Calculated properties

PBEsol run on fluorite-type LuH2 (space group Fm-3m), +1.5% biaxial strain in the (110) plane finished: softest optical mode frequency at q = 0 (negative if unstable) = 946.5 cm^-1
r2SCAN run on ordered PbZr₀.₅Ti₀.₅O₃ (space group Pmm2, orthorhombic), +0.5% biaxial strain in the (001) plane finished: softest optical mode frequency at q = 0 (negative if unstable) = -33.41 cm^-1
r²SCAN+rVV10 run on 2H-WSe2 (space group P63/mmc), +3% biaxial strain in the (0001) plane finished: softest optical mode frequency at q = 0 (negative if unstable) = 20.26 cm^-1
PBEsol run on GeSi3 (space group Imm2) finished: softest optical mode frequency at q = 0 (negative if unstable) = 70.74 cm^-1
PBE run on GaP (space group R-3m), -1.6% biaxial strain in the (10-10) plane finished: softest optical mode frequency at q = 0 (negative if unstable) = 67.57 cm^-1
PET-OMat-S (machine-learned potential) run on frankdicksonite (barium fluoride) finished: softest optical mode frequency at q = 0 (negative if unstable) = 172.0 cm^-1
PBE run on LaTiTaO₆ (space group P312, trigonal) finished: softest optical mode frequency at q = 0 (negative if unstable) = -35.87 cm^-1, mean clamped-ion dielectric constant = 4.934, directionally averaged long-wavelength refractive index = 2.221, Δn (n_e − n_o) = -0.246
Stillinger-Weber (force field) run on ordered Cd₀.₅Hg₀.₅Te (space group P3m1, trigonal) finished: softest optical mode frequency at q = 0 (negative if unstable) = 45.33 cm^-1
GFN1-xTB (tight binding) run on ordered W₀.₅Mo₀.₅SSe (space group P6̄m2, hexagonal), +1% biaxial strain in the (0001) plane, other dimensions held (remark: doubtful: it relaxed to a cell whose proportions differ from the given one's by over 8%) finished: softest optical mode frequency at q = 0 (negative if unstable) = 22.58 cm^-1
EAM (force field) run on W₂Mo (space group P3̄m1, trigonal), +1.5% biaxial strain in the (0001) plane, other dimensions held finished: softest optical mode frequency at q = 0 (negative if unstable) = 137.4 cm^-1
LDA run on LaLuAl₂O₆ (space group P4/mmm, tetragonal) finished: softest optical mode frequency at q = 0 (negative if unstable) = -101.6 cm^-1
PBEsol run on LiAlS₂ (lithium aluminum disulfide) (space group P3m1, trigonal), -3% biaxial strain in the (0001) plane finished: softest optical mode frequency at q = 0 (negative if unstable) = 64.43 cm^-1